Simulation summary

Formula  Symmetry  System  Theory  Remark  Result
amorphous Al2O3 film on amorphous InGaZnO4  -  O atom (bonded to 1 H at 0.99 Å and 2 Al at 1.77 to 1.99 Å; bonded to the added H; 4.1 Å into the amorphous Al2O3 from the interface) at an O vacancy with added H (charge +3; 3.4 Å into the amorphous Al2O3 from the interface) in a stack  r²SCAN ΔSCF on HSE06 geometries  atoms' shifts narrowly missed their lab check; one small model of the interface; includes a wider rearrangement of the stack; atoms move off their sites; the passivant doesn't stay bonded at the defect  O 1s core-level shift with respect to the mean binding energy in the interior of a-Al2O3 without the defect 1.50 eV
rutile tin dioxide  -  tin-site rhenium, lowest-energy configuration for each charge state  HSE06  the supercell may bias an open shell's anisotropy; not checked against measurements  lowest eigenvalue of the elastic dipole tensor in charge state +2, with the Fermi level at the VBM (positive for lattice expansion) -9.8 eV; intermediate principal component of the defect elastic dipole in charge state +2, Fermi energy at the valence-band maximum, positive for a defect that expands the host -4.0 eV; elastic dipole tensor, max. principal value (q = +2, EF at VBM, > 0 for expansion) -3.8 eV
the reaction SiH4* → SiH3* + H* on Si-terminated NbSi2(10-12) precovered with 9.1 Cl per nm²  -  1.53 nm² cell  harmonic transition-state theory on optB88-vdW//rev-vdW-DF2  the same calculation in rev-vdW-DF2 missed its lab check on clean surfaces' barriers; the surface itself rearranges; an adsorbed state may be short-lived; the layer has a lower arrangement that the search missed; the layer rearranges into a higher form than its reference, and a lower one may exist; the search may have missed a lower arrangement of the layer; may include a further rebuilding of the surface; the barrier may be far too high, as the top wasn't joined to the reactant; no saddle, as the path falls straight to the products  log10 of the forward rate constant in s⁻¹ at 200 °C 3.2; log10 of the forward rate constant in s⁻¹ at 300 °C 4.4; log10 of the forward rate constant in s⁻¹ at 400 °C 5.2
HNMe2 adsorbed on β-Si3N4(0001) with 6.0 Cl and 6.0 NH per nm²  -  associative (non-dissociative) adsorption at 0.67 nm⁻²  HSE06-D3//r²SCAN+rVV10  not checked against measurements  electronic adsorption energy ΔE_ads, exothermic negative -0.31 eV
the aqueous conversion of [Ni(HO2)(H2O2)(O2)(H2O)3] (octahedral, quartet, ligand bound by 2 O and 1 OH, protonated at O ×2 and coordinated O) to [Ni(HO2)(H2O2)(O2)(H2O)2] (octahedral, doublet, ligand bound by 3 O and 1 OH, protonated at O ×2 and coordinated O)  -  balanced by liquid water; ligand, in any protonation state: peroxide  ωB97M-V/SMD//B3LYP-D4 with no outer waters  not checked against measurements; a ligand is largely a radical, so the oxidation state is only formal  standard Gibbs energy difference (products − reactants) at 25 °C 20.1 kJ/mol
intermediate minimum on the potential energy surface for the gas-phase oxidative addition IrCl3 + SiH2Cl2 → IrH(SiHCl2)Cl3  -  spin multiplicity 3, containing both old and new bonds  r²SCAN-D4//ωB97X-D3(BJ)  not checked against measurements; strong spin-orbit coupling is left out  enthalpy relative to the separated reactants at 298 K -86.1 kJ/mol
Si0.5Ge0.5(100)-(2×1), with one H on each dimer atom  -  band of the antisymmetric deformation of CH3 bonded to N (the higher in wavenumber of 2 such; 3 modes per cell) at the reacting site after the step Si-H* + Hf(NEtMe)4 → Si-Hf(NEtMe)3* + HNEtMe, 1.2 nm² cell  PBEsol  not checked against measurements; one random arrangement of the alloy; the product may have lower forms; rough, from few k-points  infrared intensity per cell, sum of the two in-plane polarizations 25 km/mol
initially bare amorphous InGaZnO4 surface modified by 6.0 added HCl per nm²  -  recoil ejection of GaCl from the surface, kick along the outward normal to the group GaCl as a whole with ligands that it shared with its neighbours, which has 4 Ga-O and 1 Cl-Zn bonds to the surface and whose Ga lies 3.52 Å below the highest atom, 1.16 nm² cell at 0 K  r²SCAN+rVV10 on r²SCAN geometries  not checked against measurements; a learned potential made the glass  frozen-geometry removal energy E_rem of neutral GaCl 10.42 eV
(10-10) surface of AlN, otherwise clean  -  reaction Al(CH3)2* + H* → AlCH3* + CH4(g) (elimination from an adsorbed fragment; the group's CH3 leaves with the other site's H) at two bonded surface atoms (Al-H and N-Al(CH3)2), A_cell = 1.23 nm²  RPBE//r²SCAN+rVV10  not checked against measurements; a higher saddle may lie on the way; the forward barrier counts from a state in which a bond has already changed; the saddle covers only a later part of the step; the surface rearranged as it relaxed  Ea from the initial state of the path 2.09 eV
In-Ga-Zn oxide (amorphous, 1:4:1 metal atomic ratio)  -  Ga atom (bonded to 5 O; 2.85 Å from the defect) at interstitial H (charge -1; as H on metal; nearest metals Ga at 1.6 Å, Zn at 1.8 Å, Ga at 2.8 Å, Ga at 2.9 Å and In at 3.1 Å)  r²SCAN  such values missed their lab check; a learned potential made the glass; usually not the lowest form at this charge; includes a lasting rearrangement of the glass  ⁷¹Ga NMR quadrupolar coupling parameter C_Q 24.2 MHz; ηQ 0.40
amorphous ZrO2 film on amorphous Al2O3  -  Zr atom (bonded to 6 O at 2.07 to 2.61 Å; 2.2 Å from the defect's centre; 1.6 Å into the amorphous ZrO2 from the interface) at an O vacancy (charge +1; spin moment 1 μB; 1.8 Å into the amorphous ZrO2 from the interface) in a stack  PBEsol ΔSCF on HSE06 geometries  atoms' shifts narrowly missed their lab check; one small model of the interface; the mean of any spin-split line  Zr 3d BE shift vs. the same atom without the defect -0.70 eV
HZO  Pc, #7  complex formed by oxygen-site carbon and hafnium-site tungsten, polar orthorhombic phase, alternating Hf/Zr (001) layers, charge state +1, S = 1/2, O site coordinated by 2 Hf and 1 Zr (average distance 2.11 Å), approximately C1 symmetry  PBEsol on HSE06 geometries  this charge is never the stable one  net spin magnetization summed over all C sites 0.48 electrons; net spin magnetization summed over all Hf sites 0.01 electrons; net spin magnetization summed over all O sites 0.34 electrons; net spin magnetization summed over all W sites 0.17 electrons; net spin magnetization summed over all Zr sites 0.01 electrons
orthorhombic perovskite lead zirconate  Pbam, #55  lead-site hafnium, site 4g (4 × O at mean 2.50 Å), optimal growth conditions for the defect, Δμ(Hf) = -6.42 eV and Δμ(Pb) = 0 eV referenced to the elements  r²SCAN with HSE06 band edges  not checked against measurements  defect formation energy of the +2 charge state for EF at the valence band edge -2.38 eV; defect formation energy of the 0 charge state for EF at the valence band edge 4.09 eV; defect formation energy at mid-gap 1.47 eV
Al(001)/P4mm-PbZr0.5Ti0.5O3(001)/Al(001) junction in short circuit  -  16 cation planes thick, ending in (Zr,Ti)O2 below and PbO above, ordered alloy, fcc Al strained to fit the film, abrupt single-domain model  LDA on r²SCAN+rVV10 geometries  not checked against measurements; an electrode reconstructed; carriers spilled into the film in r2SCAN+rVV10, so barriers and fields reflect a pinned band edge, not the interface; such voltages were far off in lab checks, mostly with the wrong sign  built-in potential at zero displacement field (top minus bottom electron barrier) 0.67 V
HCO on O/Ru(0001) at an O precoverage of 9.8 atoms/nm²  -  slab cell with a surface area of 1.02 nm²  r²SCAN+rVV10//rev-vdW-DF2  the same calculation in rev-vdW-DF2 missed its lab check on clean surfaces  formation energy relative to CH4(g), H2O(g) and H2(g) 1.70 eV
3C-silicon carbide  F-43m, #216  silicon-site silver, 3C polytype, charge +1, spin 1, about C3v symmetry, nucleus: Si with 4 C at 1.85 to 1.88 Å, 1.85 Å from the atom with the most spin, mean of 6 alike  PBEsol on HSE06 geometries  -  Voronoi atomic spin population ρ 0.016 electrons